{"compound": "rhombohedral Cd6Se5Te", "space_group": "R3, No. 146", "system": "uniaxially strained by +2% along [0001]", "method": "MACE-MPA-0 (machine-learned potential)", "mean atomic volume [Å3/atom]": 31.6}
{"compound": "PtSe4Sn", "system": "two-dimensional crystal", "method": "DFT (r2SCAN)", "unit cell dimension a [Å]": 3.774, "lattice parameter b [Å]": 6.520, "average nearest-neighbour interatomic distance [Å]": 2.554, "vertical height h between the lowest and highest atoms [Å]": 2.999}
{"compound": "Ba2SnTiO6", "space_group": "Pmm2", "method": "DFT-PBE", "softest optical mode frequency at q = 0 (negative if unstable) [cm-1]": -233.1, "direction-averaged optical dielectric constant": 5.194}
{"compound": "hexagonal BiBr3", "space_group": "P6_322, No. 182", "system": "(0001) plane strained biaxially by -3%", "method": "rev-vdW-DF2", "orientationally averaged effective hole mass (harmonic average) [m_0]": 3.571, "energy relative to the unstrained structure [meV per atom]": 7.178, "mean in-plane stress (negative in compression) [GPa]": -1.188}